Calculated properties

rutile MnO2, 300 K
functional: r2SCAN+U
size of cubic forces relative to harmonic forces in per cent for classical thermal motion: 12
100 × τ_4ph⁻¹/τ_total⁻¹ for heat-carrying modes: 3
percent of lattice heat conduction due to interband phonon tunneling: 0.00

Cr4FeCuSe4S4 (F-43m), 300 K
functional: r2SCAN meta-GGA
size of cubic forces relative to harmonic forces in per cent for classical thermal motion: 17
100 × τ_4ph⁻¹/τ_total⁻¹ for heat-carrying modes: 7
percent of lattice heat conduction due to interband phonon tunneling: 2

Sr2CaRhO6 (strontium calcium rhodium oxide) (P21/c), 600 K
functional: r2SCAN meta-GGA
size of cubic forces relative to harmonic forces in per cent for classical thermal motion: 23
100 × τ_4ph⁻¹/τ_total⁻¹ for heat-carrying modes: 16
percent of lattice heat conduction due to interband phonon tunneling: 37

Ca5MgSe6 (C2/m), at 600 K
functional: r2SCAN+rVV10
size of cubic forces relative to harmonic forces in per cent for classical thermal motion: 26
100 × τ_4ph⁻¹/τ_total⁻¹ for heat-carrying modes: 20

CrGeNbO6 (P42nm), 300 K
functional: r2SCAN+U
size of cubic forces relative to harmonic forces in per cent for classical thermal motion: 13
100 × τ_4ph⁻¹/τ_total⁻¹ for heat-carrying modes: 4
percent of lattice heat conduction due to interband phonon tunneling: 4

D023 Pd3Mn (I4/mmm), 300 K
functional: r2SCAN meta-GGA
size of cubic forces relative to harmonic forces in per cent for classical thermal motion: 18
100 × τ_4ph⁻¹/τ_total⁻¹ for heat-carrying modes: 8
percent of lattice heat conduction due to interband phonon tunneling: 8

LiFeSi2O6 (P21/c), at 300 K
functional: r2SCAN+U
size of cubic forces relative to harmonic forces in per cent for classical thermal motion: 14
100 × τ_4ph⁻¹/τ_total⁻¹ for heat-carrying modes: 12
percent of lattice heat conduction due to interband phonon tunneling: 16

Pt2Al (Pnma), at 600 K
functional: r2SCAN meta-GGA
size of cubic forces relative to harmonic forces in per cent for classical thermal motion: 27
100 × τ_4ph⁻¹/τ_total⁻¹ for heat-carrying modes: 17
percent of lattice heat conduction due to interband phonon tunneling: 18

Tl2CaO2 (thallium calcium oxide) (R-3m), 300 K
functional: r2SCAN+rVV10
size of cubic forces relative to harmonic forces in per cent for classical thermal motion: 22
100 × τ_4ph⁻¹/τ_total⁻¹ for heat-carrying modes: 14
percent of lattice heat conduction due to interband phonon tunneling: 4

Ba6PtTi5O18 (P3m1), at 300 K
functional: r2SCAN meta-GGA
size of cubic forces relative to harmonic forces in per cent for classical thermal motion: 14
100 × τ_4ph⁻¹/τ_total⁻¹ for heat-carrying modes: 16
percent of lattice heat conduction due to interband phonon tunneling: 27

MnGa4 (Im-3m), at 300 K
functional: r2SCAN meta-GGA
size of cubic forces relative to harmonic forces in per cent for classical thermal motion: 15
100 × τ_4ph⁻¹/τ_total⁻¹ for heat-carrying modes: 11
percent of lattice heat conduction due to interband phonon tunneling: 2

FeTh2S5 (C2/c), at 300 K
functional: r2SCAN meta-GGA
size of cubic forces relative to harmonic forces in per cent for classical thermal motion: 16
100 × τ_4ph⁻¹/τ_total⁻¹ for heat-carrying modes: 5
percent of lattice heat conduction due to interband phonon tunneling: 12